Computed values

With r2SCAN molecular dynamics, we obtain for the recoil ejection of H2S from the surface of zinc-blende ZnS(110), with one H2S for each top Zn, a third of them split into SH and H (kick along the outward normal to the group H2S as a whole, which has 1 S-Zn bond to the surface and whose S lies 0.76 Å below the highest atom, 1.22 nm² cell at 0 K) (remark: not checked against measurements; the threshold for a recoil of one of its atoms alone could be quite different) a threshold recoil energy Eth of 0.829 eV and a threshold recoil energy / frozen-atom removal energy of 0.88.
With r2SCAN molecular dynamics, we obtain for the recoil ejection of O from the surface of chlorinated monoclinic HfO2(-111) bearing 2.3 terminal Cl/nm² and 6.9 μ-Cl/nm² (O atom 3.14 Å below the topmost atom, with 4 O-Hf bonds to the surface, recoil along the outward surface normal, 1.31 nm² cell, 0 K) (remark: not checked against measurements; it probably has to squeeze past another atom) a threshold recoil energy Eth of 13.4 eV and a threshold recoil energy / frozen-atom removal energy of 1.41.
With r2SCAN molecular dynamics, we obtain for the recoil ejection of SiBr from the surface of H-terminated Si(100)-(2×1) (initially one H per dimer atom) with 1.7 H atoms per nm² replaced by Br (whole SiBr group kicked along the outward surface normal, 3 Si–Si bonds to the surface, group's Si atom 2.08 Å below the topmost atom, 1.18 nm² cell, 0 K) (remark: this method missed its lab check on differences between elements' cohesive energies; a weaker kick already tears the group apart; the threshold for a recoil of one of its atoms alone could be quite different) a threshold recoil energy (at which the Si leaves as Si) of 18.5 eV.
With r2SCAN molecular dynamics, we obtain for the recoil ejection of H from the surface of diamond(100)-(2×1), with one H on each dimer atom (kick along the outward normal to the H atom, which has 1 H-C bond to the surface and is outermost, 1.01 nm² cell at 0 K) (remark: this method missed its lab check on differences between elements' cohesive energies) a threshold recoil energy Eth of 4.78 eV and a threshold recoil energy / frozen-atom removal energy of 1.04.